Computed values

La3As2Te (P-3m1) | r2SCAN+rVV10 (remark: metallic, and in good metals electrons carry most of the heat) | electronic thermal conductivity by Wiedemann Franz at 300 K (r2SCAN) 29 W/(m K) | bulk over shear modulus 1.73 | longitudinal sound speed 4.38 km/s | transverse sound speed 2.50 km/s | mean sound speed 2.78 km/s | Debye temperature 264 K | minimum lattice thermal conductivity 0.53 W/(m K)
Ca2 Ni1 Pt1 Zn1 (Imm2, #44) | DFT-r2SCAN | plasma frequency 4.77 eV | rms Fermi velocity 6.06 ×10⁵ m/s | resistivity times mean free path 13.9 ×10⁻¹⁶ Ω m² | lowest plasma frequency 4.11 eV | highest plasma frequency 5.36 eV | resistivity times mean free path along best axis 11.0 ×10⁻¹⁶ Ω m²
AmI3O9 (P21/c) | DFT-r2SCAN | energy above hull 0.0 meV/atom | cohesive energy 3.37 eV/atom | density 6.38 g/cm³ | formation energy with spin-orbit coupling -0.930 eV/atom
Nb3 O24 Y11 (P1, #1) | DFT-r2SCAN | hydrostatic bulk modulus 154 GPa
PrPt2 (Fd-3m) | DFT-r2SCAN | reflectance (450 nm) 57 % | reflectance (550 nm) 62 % | reflectance (633 nm) 61 % | reflectance (650 nm) 61 %
Dy(H2PO2)3 (C2/m) | r2SCAN+rVV10 | hole mass (at 3° from a) 2.5 m_e | hole mass (along b) 5.1 m_e | hole mass (at 3° from the normal to the ab plane) 16 m_e
Cu2TeS3 (Cc) | DFT-r2SCAN | electron mass (at 7° from a) 0.63 m_e | electron mass (along b) 0.65 m_e | electron mass (at 7° from the normal to the ab plane) 0.83 m_e
Cu1 Ga2 Ge1 O6 (P1, #1) | DFT-r2SCAN | energy above hull 63 meV/atom | cohesive energy 4.73 eV/atom | density 6.34 g/cm³
Cl2 F2 Sr1 (C2/m, #12) | DFT-HSE06 | computed least direct gap 4.57 eV | computed band gap with spin-orbit coupling 4.50 eV
Ca1 Na2 O12 V4 (P4/nbm, #125) | DFT-r2SCAN | mean Bader charge (Na) 0.90 e | mean Bader charge (Ca) 1.68 e | mean Bader charge (V) 2.27 e | mean Bader charge (O) -1.04 e
Ga1 O11 V3 Zn2 (P-1, #2) | DFT-r2SCAN | formation energy -2.3 eV per atom
URu6P4 (P-6m2) | DFT-r2SCAN | states at Fermi level with spin-orbit coupling 0.64 per eV per atom
Hf1 Ir1 Pd1 Zr1 (F-43m, #216) | DFT-r2SCAN | electrons per atom (filled shells, Hf 5d) 2.9 | band centre from the Fermi level (filled shells, Hf 5d) -3.19 eV | electrons per atom (filled shells, Zr 4d) 3.0 | band centre from the Fermi level (filled shells, Zr 4d) -3.07 eV | electrons per atom (filled shells, Ir 5d) 7.9 | band centre from the Fermi level (filled shells, Ir 5d) -3.57 eV
LaYTe3 (Pnma) | r2SCAN+rVV10 | electron mass (along b) 0.33 m_e | electron mass (along c) 0.39 m_e | electron mass (along a) 0.46 m_e
C24H30N4O6P2 (P-1, #2) | r2SCAN with spin–orbit coupling | valence spin splitting 0.00 meV | valence spin splitting coefficient α 0.00 eV Å | conduction spin splitting 0.00 meV | conduction spin splitting coefficient α 0.00 eV Å
Ba3 In2 Zn2 (C2/m, #12) | DFT-r2SCAN | electrons per atom (filled shells, In 5p) 2.9 | band centre from the Fermi level (filled shells, In 5p) -1.15 eV
Mo1 O6 Zr2 (P-1, #2) | GW (G0W0@r2SCAN) | computed band gap 1.2 eV
I1 O8 Pa1 S2 (P-3m1, #164) | DFT-r2SCAN | nearest neighbours (S–O) 1.42 Å | nearest neighbours (Pa–O) 2.25 Å | nearest neighbours (Pa–I) 3.18 Å
Ru9 V1 W2 (P4/mmm, #123) | DFT-r2SCAN | states at the Fermi level per eV per atom of its element (V 3d) 0.82 | states at the Fermi level per eV per atom of its element (W 5d) 0.44 | states at the Fermi level per eV per atom of its element (Ru 4d) 0.88
RhPtZn4 (C2/m) | DFT-r2SCAN | nearest neighbours (Zn–Zn) 2.62 Å | nearest neighbours (Rh–Zn) 2.64 Å | nearest neighbours (Pt–Zn) 2.67 Å
C12H14N2O6S (C2/c, #15) | r2SCAN+rVV10 shifted to the HSE06 gap | refractive index at 589 nm (at 16° from a) 1.53 | refractive index at 589 nm (at 36° from c) 1.80 | refractive index at 589 nm (along b) 1.82
Ag2 Ba1 S2 Se2 Si1 (C2, #5) | r2SCAN+rVV10 | shear modulus 18.5 GPa | Young's modulus 49.0 GPa | Poisson ratio 0.32 | density 5.18 g/cm³ | hydrostatic bulk modulus 42.7 GPa | universal anisotropy index 0.70
Cr1 N2 W1 (Amm2, #38) | DFT-HSE06 | hole mass in the heaviest direction 0.72 m_e | hole density of states mass 0.17 m_e | effective density of valence states at 300 K 1.7e+18 per cm³
Pd1 Rh1 Sb1 Sn1 Sr1 (P4/nmm, #129) | DFT-r2SCAN | log moment slope with log volume 2.25 | hydrostatic bulk modulus 89.5 GPa